DFT results

* amorphous Si3N4 with 4.3 NH2 and 4.3 NH per nm² versus amorphous SiO2 with 4.1 OH per nm², initial uptake of Hf(NO3)4 with no inhibitor, precursor at 10 Pa: transition-state theory on ωB97M-V//r2SCAN+rVV10 (no better than guessing on published processes) (remark: r2SCAN+rVV10 missed its lab check on sticking probabilities; first steps on ideal surfaces, not a film's selectivity; one patch of a glass that a learned potential made; the limits are for a further step that takes 1 s or no time; the slab has a lower form; this approach missed its lab check on selectivity; uptake on Si3N4 may be too high) lower limit of the base-10 logarithm of the rate of uptake on Si3N4 relative to that on SiO2 at 150 °C 0.0, upper end of the estimated range of log10 of the Si3N4-to-SiO2 uptake rate ratio at 150 °C 1.1